Mg<sub>2</sub>PdCuGe<sub>2</sub> in No. 72
functional: r2SCAN
R at λ = 450 nm: 29 %
R at λ = 550 nm: 52 %
R at λ = 633 nm: 66 %
R at λ = 650 nm: 68 %

Mg<sub>4</sub>Pd<sub>7</sub>Ga<sub>6</sub> in No. 229
functional: r2SCAN
R at λ = 450 nm: 58 %
R at λ = 550 nm: 67 %
R at λ = 633 nm: 72 %
R at λ = 650 nm: 72 %

padmaite (BiPdSe)
functional: r2SCAN
R at λ = 450 nm: 51 %
R at λ = 550 nm: 49 %
R at λ = 633 nm: 51 %
R at λ = 650 nm: 52 %

Mg<sub>2</sub>IrPd in No. 225
functional: r2SCAN
R at λ = 450 nm: 61 %
R at λ = 550 nm: 63 %
R at λ = 633 nm: 67 %
R at λ = 650 nm: 67 %